Simulation summary

[HSE06 on r²SCAN+rVV10 geometries] rock salt Zn0.67Mg0.33O with Hf on 4.17% of the cation sites and compensating vacancies on 4.17% of the cation sites, stress-free, one quasi-random Zn28Mg16Hf2O48 cell (remark: not checked against measurements): highest filled level relative to the wurtzite phase's (aligned at the anions) = 0.21 eV, lowest empty level relative to the wurtzite phase's (aligned at the anions) = 0.64 eV
[r²SCAN on r²SCAN+rVV10 geometries] a free-standing (001) film of 6 cation layers cut from monoclinic (P21/c) HfO2, 2×1 cell, bare, doped with 2 In for Hf and 1 O vacancy per 53 Å² cell, dopants in the outermost cation layer (remark: the same calculation in r2SCAN+rVV10 missed its lab check): segregation energy from the film's middle (negative if favorable) = -0.989 eV per In
[G0W0@ωB97X-D3(BJ)//ωB97X-D3(BJ)] gaseous La(NH2)(OiPr)2, name: amidodiisopropoxolanthanum (remark: not checked against measurements): binding energy of occupied level 19 (counted from the highest, with levels of like energy grouped) = 25.1 eV, binding energy of occupied level 20 (counted from the highest, with levels of like energy grouped) = 25.1 eV, binding energy of occupied level 21 (counted from the highest, with levels of like energy grouped) = 25.7 eV, binding energy of occupied level 22 (counted from the highest, with levels of like energy grouped) = 29.4 eV
[PBEsol on rescaled r²SCAN geometries] tantalum heminitride (space group No. 162), Ar bound to the Ta vacancy (remark: not checked against measurements; the lowest interstitial has a host atom off its site, which may take a high barrier to reach; in the undisturbed crystal it would dissolve less, bind to vacancies more strongly and perhaps move faster): log10 of the vacancies per host atom needed to trap half of the Ar (100 °C) = -87.9, log10 of the vacancies per host atom needed to trap half of the Ar (400 °C) = -48.8, log10 of the vacancies per host atom needed to trap half of the Ar (800 °C) = -30.7
[HSE06] β-trisilicon tetranitride, silver at the silicon position (AgSi), charge +1, spin 2, about Cs symmetry, nucleus: Si with 4 N at 1.71 to 1.76 Å, 1.76 Å from the atom with the most spin, the higher in axial coupling's size of 2 such (remark: the ground state is unsure; the isotropic part lacks core polarization): isotropic ²⁹Si hyperfine coupling a = 7.68 MHz, axial ²⁹Si hyperfine coupling b (A∥ = a + 2b) = -0.23 MHz
[PBEsol on r²SCAN geometries] amorphous Ta4N with one added La atom, relaxation started from the biggest holes in the network, averaged over sites (remark: not checked against measurements; a learned potential made the glass): solution energy (against bulk La) = 1.83 eV
[PBEsol] titanium monoaluminide (space group No. 123), L1_0, shear on (111) along [1-10] with the remaining stress components relaxed to zero: true shear stress (at 21% shear strain) = 7.60 GPa, true shear stress (at 22.8% shear strain) = 7.45 GPa, true shear stress (at 24.5% shear strain) = 6.96 GPa
[r²SCAN+rVV10] alpha-quartz SiO2(0001) bearing 9.7 geminal silanol groups per square nanometer, surface O atom (bonded to H and Si, and to Si of the adsorbate; donating an H bond to O; 0.1 Å below the adsorbate-free surface's top heavy atom) beside intact adsorbed SiF2, 0.70 nm⁻² coverage: bond length O-H = 1.01 Å, bond length O-Si = 1.65 Å, bond length O-Si (to the adsorbate) = 2.04 Å, hydrogen-bond length from H to its acceptor (donated to O) = 1.61 Å